Task: estimate the optB86b-vdW result for Tl4PbO3 (R-3m).
Answer: E_f -0.74 eV/atom

Q: What does GGA-PBE give for trigonal Co2Fe2MnV (#156)?
A: The crystal density is 8.00 g cm⁻³, the energy above the lowest-energy combination of other phases is 102 meV atom⁻¹, the energy of cohesion is 4.89 eV/atom and the D(EF) is 1.07 per eV per atom.

Q: What does GGA-PBEsol give for orthorhombic Pd2Ni2Ac3La (#25)?
A: The crystal density is 9.53 g cm⁻³ and the D(EF) is 0.71 per eV per atom.

Task: estimate the r²SCAN+rVV10, without spin-orbit coupling, averaged at 300 K result for monoclinic Ni2Mg3CaH8 (#15).
Answer: mean hole effective mass mh* 1.45 mₑ

Q: What does HSE give for tetragonal MgKAs (#129)?
A: The calculated VBM–CBM gap is 1.94 eV.

Task: estimate the r²SCAN+rVV10 result for orthorhombic GaScOBr2 (#63).
Answer: mean atomic volume 23.8 A^3/atom

Task: estimate the r²SCAN result for BaCl3 (P21/m).
Answer: mean atomic volume 31.9 A^3/atom

Task: estimate the phonons at Γ and the response to a field (r²SCAN) result for rhombohedral Ga2Zn3Se6 (#146).
Answer: AMSET input static dielectric constant ε0 9.7 and effective polar optical phonon energy 27 meV